Computed values

## diamond cubic silicon (Fd$\bar{3}$m), Cr$_\text{i}$–In$_\text{Si}$, charge 0, spin 5/2, about C3v symmetry, nucleus: Cr with 9 Si at 2.50 to 2.81 Å and 1 In at 2.64 Å, part of the defect and with the most spin
r2SCAN on HSE06 geometries results
remark: transition-metal guests' couplings missed their lab check; the orbital term is left out, and may be large; in a test radical the isotropic part was over 25% off the all-electron value
isotropic component of the chromium-53 hyperfine tensor: 7.32 MHz
anisotropic hyperfine constant b of ⁵³Cr (A∥ = a + 2b): -0.17 MHz

## rutile TiO2 (P42/mnm), Cr on Ti's site, charge +1, spin 1/2, about C1 symmetry, nucleus: Cr with 6 O at 1.62 to 2.25 Å, part of the defect and with the most spin
HSE06 results
remark: transition-metal guests' couplings missed their lab check; the orbital term is left out, and may be large
isotropic component of the chromium-53 hyperfine tensor: 27.0 MHz
anisotropic hyperfine constant b of ⁵³Cr (A∥ = a + 2b): 27.4 MHz

## A-type lanthanum oxide, point defect Cr$_\text{La}$, charge -1, spin 2, about C1 symmetry, nucleus: Cr with 4 O at 2.00 to 2.11 Å, part of the defect and with the most spin
HSE06 results
remark: transition-metal guests' couplings missed their lab check; the orbital term is left out, and may be large
isotropic component of the chromium-53 hyperfine tensor: 1.86 MHz
anisotropic hyperfine constant b of ⁵³Cr (A∥ = a + 2b): -4.11 MHz